the Al₀.₄₃₇₅Ga₀.₅₆₂₅As/Al₀.₇₅Ga₀.₂₅As heterojunction, pseudomorphic on GaAs(001) was studied in HSE06 + SOC, where its conduction-band edge of the second layer above that of the first layer equals -0.137 eV, its valence-band edge of the first layer above that of the second layer equals 0.183 eV, its theoretical bandgap of the first layer equals 1.92 eV and its theoretical bandgap of the second layer equals 1.96 eV. β-Al0.25In0.25Ga1.5O3/β-Al0.5In0.25Ga1.25O3 on β-Ga2O3(−201) was studied in a dielectric-dependent hybrid + SOC, where its conduction-band edge of the second layer above that of the first layer equals 0.161 eV, its theoretical bandgap of the first layer equals 5.05 eV and its theoretical bandgap of the second layer equals 5.18 eV. the GaAs₀.₆₂₅Sb₀.₃₇₅/In₀.₂₅Al₀.₁₂₅Ga₀.₆₂₅As heterojunction, pseudomorphic on In₀.₁₂₅Al₀.₈₇₅As(001) was studied in HSE06 + SOC, where its conduction-band edge of the second layer above that of the first layer equals -0.210 eV, its valence-band edge of the first layer above that of the second layer equals 0.493 eV, its theoretical bandgap of the first layer equals 0.827 eV and its theoretical bandgap of the second layer equals 1.11 eV. the ZnS₀.₇₅Se₀.₂₅/ZnS heterojunction, pseudomorphic on ZnS(001) was studied in HSE06 + SOC, where its conduction-band edge of the second layer above that of the first layer equals 0.0626 eV, its valence-band edge of the first layer above that of the second layer equals 0.313 eV, its theoretical bandgap of the first layer equals 3.01 eV and its theoretical bandgap of the second layer equals 3.39 eV. Within HSE06 + SOC, the In₀.₃₁₂₅Ga₀.₆₈₇₅As₀.₄₃₇₅Sb₀.₅₆₂₅/In₀.₅₆₂₅Al₀.₀₆₂₅Ga₀.₃₇₅As heterojunction, pseudomorphic on InP(001) is found to have a conduction-band edge of the second layer above that of the first layer of -0.333 eV, a valence-band edge of the first layer above that of the second layer of 0.592 eV, a theoretical bandgap of the first layer of 0.432 eV and a theoretical bandgap of the second layer of 0.691 eV. Within a dielectric-dependent hybrid + SOC, the LaScO₃/KTa₀.₇₅Sb₀.₂₅O₃ heterojunction, pseudomorphic on LaScO₃(001) (remark: this method failed a lab check: barrier for electrons) is found to have a conduction-band edge of the second layer above that of the first layer of -2.48 eV. Within HSE06 + SOC, the Mg₀.₂₅Zn₀.₇₅O/Mg₀.₀₆₂₅Zn₀.₉₃₇₅O heterojunction, pseudomorphic on GaN(0001) is found to have a conduction-band edge of the second layer above that of the first layer of -0.258 eV, a theoretical bandgap of the first layer of 3.02 eV and a theoretical bandgap of the second layer of 2.59 eV. Within HSE06 + SOC, the Al₀.₅₆₂₅Ga₀.₄₃₇₅As₀.₆₂₅Sb₀.₃₇₅/AlAs heterojunction, pseudomorphic on AlAs₀.₈₁₂₅Sb₀.₁₈₇₅(001) is found to have a conduction-band edge of the second layer above that of the first layer of -0.346 eV, a valence-band edge of the first layer above that of the second layer of 0.719 eV, a theoretical bandgap of the first layer of 1.47 eV and a theoretical bandgap of the second layer of 1.84 eV.